At the transition-state theory on r²SCAN+rVV10 level, the etch step (*Ge)(*GeH)(*Si)SiH + H2O(g) → (*Ge)(*GeH)(*Si)Si(OH) + H2(g) (H2O replacing H) on Si0.5Ge0.5(100)-(2×1), with one H on each dimer atom (site with one Si atom initially bonded to one H (1.49 Å), one Si (2.36 Å) and two Ge (2.40, 2.45 Å), 1.22 nm² surface cell) (remark: this method missed its lab check on barriers; one random arrangement of the alloy) shows a log10(rate/s⁻¹) per free site, from the gas at 1 Torr and 25 °C of -18.5, a log10(rate/s⁻¹) per free site, from the gas at 1 Torr and 250 °C of -9.4, a log10(rate/s⁻¹) per free site, from the gas at 1 Torr and 600 °C of -4.4, a log10 of the rate constant (s⁻¹) from the adsorbed state at 25 °C of -12.6 and a log10 of the rate constant (s⁻¹) from the adsorbed state at 250 °C of -2.2.